{"compound": "ScBi₂AlO₆", "space_group": "R3̄", "system": "Sn_Bi, 1 in 8", "method": "mBJ", "total spin magnetic moment of the cell [μ_B]": 1, "maximum local spin moment [μ_B]": 0.416}
{"compound": "O3-NaRhO₂", "system": "Pt_Rh, under +0.75% of biaxial strain in the (0001) plane, 1 in 7", "method": "DFT-PBEsol", "total spin magnetic moment of the cell [μ_B]": 0.999, "maximum local spin moment [μ_B]": 0.440}
{"compound": "In₅Al₃P₈", "space_group": "R3m", "system": "neutral V_In (site 1 of 5), 48-atom cell", "method": "DFT-PBEsol", "remark": "doubtful: the moment doesn't fit the electron count, so bands are partly filled on this k-mesh", "total spin magnetic moment of the cell [μ_B]": 0.556, "maximum local spin moment [μ_B]": 0.082}
{"compound": "SnSiO₄", "space_group": "P4̄2₁m", "system": "neutral V_Si, 24-atom cell", "method": "PBE+D3(BJ)", "total spin magnetic moment of the cell [μ_B]": 3.992, "maximum local spin moment [μ_B]": 0.579}
{"compound": "Mo₄Te₃S₅", "space_group": "Cm", "system": "Sc_Mo (next to 4 S and 2 Te), 12.5% Sc", "method": "PBE+D3(BJ)", "remark": "doubtful", "total spin magnetic moment of the cell [μ_B]": 0.189, "maximum local spin moment [μ_B]": 0.040}
{"compound": "cristobalite-type BPO₄", "system": "neutral B_P, 30-atom cell", "method": "DFT-r2SCAN", "total spin magnetic moment of the cell [μ_B]": 2, "maximum local spin moment [μ_B]": 0.413}
{"compound": "spinel CdCr2S4", "space_group": "Fd-3m", "system": "neutral Cr-on-Cd antisite, 28-atom cell", "method": "DFT-r2SCAN", "total spin magnetic moment of the cell [μ_B]": 28, "maximum local spin moment [μ_B]": 3.270}
{"compound": "InAl₃O₆", "space_group": "R3", "system": "Ge_In, 1 in 4", "method": "DFT-PBEsol", "total spin magnetic moment of the cell [μ_B]": 0.926, "maximum local spin moment [μ_B]": 0.294}
{"compound": "ZnPb3O4", "space_group": "P4mm", "system": "In substituting for Pb (site 3 of 3), 16.7% In", "method": "revPBE+D3(BJ)", "total spin magnetic moment of the cell [μ_B]": 1, "maximum local spin moment [μ_B]": 0.093}
{"compound": "TiGe₃O₈", "space_group": "C2/m", "system": "N_O (site 2 of 3), 4.17% N", "method": "PBE+U", "total spin magnetic moment of the cell [μ_B]": 1, "maximum local spin moment [μ_B]": 0.577}
{"compound": "MgB₂TiO₆", "space_group": "R3̄", "system": "neutral V_B, 40-atom cell", "method": "DFT (LDA)", "total spin magnetic moment of the cell [μ_B]": 3, "maximum local spin moment [μ_B]": 0.629}
{"compound": "Al₅As₄Sb", "space_group": "I4̄", "system": "Te_Sb, 1 in 4", "method": "DFT-PBEsol", "remark": "doubtful", "total spin magnetic moment of the cell [μ_B]": 0.012, "maximum local spin moment [μ_B]": 0.000}
{"compound": "MgZnO₂", "space_group": "P3m1", "system": "neutral V_Mg, 36-atom cell", "method": "DFT-PBEsol", "total spin magnetic moment of the cell [μ_B]": 1.961, "maximum local spin moment [μ_B]": 0.240}
{"compound": "Al2TaNbN4O2", "space_group": "P1", "system": "neutral N vacancy (site 4 of 4), 30-atom cell", "method": "r2SCAN+D3(BJ)-ATM", "total spin magnetic moment of the cell [μ_B]": 1, "maximum local spin moment [μ_B]": 0.212}
{"compound": "InGaMgO₄", "space_group": "R3m", "system": "neutral V_Mg, 28-atom cell", "method": "DFT-PBEsol", "total spin magnetic moment of the cell [μ_B]": 2, "maximum local spin moment [μ_B]": 0.379}
{"compound": "willemite-II Si₃N₄", "space_group": "I4̄3d", "system": "neutral Nᵢ, 56-atom cell", "method": "DFT-PBEsol", "total spin magnetic moment of the cell [μ_B]": 1, "maximum local spin moment [μ_B]": 0.216}
{"compound": "CaMgCl4", "space_group": "C2/m", "system": "Se substituting for Cl (next to 1 Ca and 2 Mg), 1 in 24", "method": "DFT (LDA)", "total spin magnetic moment of the cell [μ_B]": 1, "maximum local spin moment [μ_B]": 0.702}
{"compound": "MoTe2", "system": "Sb substituting for Te in a sheet, 7.14% Sb", "method": "DFT-PBEsol", "remark": "doubtful: the moment doesn't fit the electron count, so bands are partly filled on this k-mesh", "total spin magnetic moment of the cell [μ_B]": 0.732, "maximum local spin moment [μ_B]": 0.067}
{"compound": "CdZnSSe", "space_group": "P3m1", "system": "neutral Hᵢ, 36-atom cell", "method": "DFT-PBE", "remark": "doubtful: the moment doesn't fit the electron count, so bands are partly filled on this k-mesh", "total spin magnetic moment of the cell [μ_B]": 0.780, "maximum local spin moment [μ_B]": 0.122}
{"compound": "Li₂GaAlO₄", "space_group": "C2/m", "system": "neutral V_Al, 32-atom cell", "method": "DFT-r2SCAN", "total spin magnetic moment of the cell [μ_B]": 3, "maximum local spin moment [μ_B]": 0.395}
{"compound": "Y₂Sc₂InN₅", "space_group": "R3̄m", "system": "neutral V_Sc, 30-atom cell", "method": "DFT-r2SCAN", "remark": "doubtful: the moment doesn't fit the electron count, so bands are partly filled on this k-mesh", "total spin magnetic moment of the cell [μ_B]": 2.413, "maximum local spin moment [μ_B]": 0.296}
{"compound": "CaZnO2", "space_group": "P3m1", "system": "Ag substituting for Ca (site 1 of 3), 1 in 12", "method": "vdW-DF-C09", "total spin magnetic moment of the cell [μ_B]": 1, "maximum local spin moment [μ_B]": 0.326}
{"compound": "Mg₃Zn₃S₅Se", "space_group": "P3m1", "system": "P_S (site 4 of 5), 20% P", "method": "WC", "remark": "doubtful", "total spin magnetic moment of the cell [μ_B]": 0.324, "maximum local spin moment [μ_B]": 0.112}
{"compound": "HgZnSeSO₈", "space_group": "Pm", "system": "N_O (site 2 of 6), 1 in 16", "method": "DFT-PBEsol", "total spin magnetic moment of the cell [μ_B]": 1, "maximum local spin moment [μ_B]": 0.558}
{"compound": "B₄NP₃", "space_group": "Pmm2", "system": "neutral Bᵢ, 32-atom cell", "method": "DFT-PBE", "remark": "doubtful", "total spin magnetic moment of the cell [μ_B]": 0.982}
{"compound": "GeSi₂N₄", "space_group": "P2₁/m", "system": "neutral Cuᵢ, 28-atom cell", "method": "PW91", "remark": "doubtful: the moment doesn't fit the electron count, so bands are partly filled on this k-mesh", "total spin magnetic moment of the cell [μ_B]": 0.541, "maximum local spin moment [μ_B]": 0.127}
{"compound": "wurtzite AlN", "space_group": "P63mc", "system": "Cd substituting for Al, 1 in 18", "method": "DFT-PBEsol", "total spin magnetic moment of the cell [μ_B]": 0.996, "maximum local spin moment [μ_B]": 0.127}
{"compound": "K₂AlF₅", "space_group": "P4/mmm", "system": "Hg_Al, 1 in 4", "method": "PBE+D3(BJ)", "total spin magnetic moment of the cell [μ_B]": 1, "maximum local spin moment [μ_B]": 0.260}
{"compound": "In₂GaAlO₆", "space_group": "R3", "system": "neutral V_In (site 1 of 2), 40-atom cell", "method": "DFT-PBEsol", "total spin magnetic moment of the cell [μ_B]": 2.998, "maximum local spin moment [μ_B]": 0.385}
{"compound": "MgCd2Se3", "space_group": "P3m1", "system": "P substituting for Se (next to 4 Cd), 1 in 12", "method": "WC", "remark": "doubtful: the moment doesn't fit the electron count, so bands are partly filled on this k-mesh", "total spin magnetic moment of the cell [μ_B]": 0.550, "maximum local spin moment [μ_B]": 0.095}
{"compound": "CoNi2TeO6", "space_group": "R3", "system": "neutral Ni-on-Te antisite, 40-atom cell", "method": "DFT-PBE", "remark": "doubtful", "total spin magnetic moment of the cell [μ_B]": 10, "maximum local spin moment [μ_B]": 2.597}
{"compound": "baddeleyite-type HfO₂", "system": "Y_Hf, 25% Y", "method": "DFT-PBE", "remark": "doubtful", "total spin magnetic moment of the cell [μ_B]": 0.228, "maximum local spin moment [μ_B]": 0.080}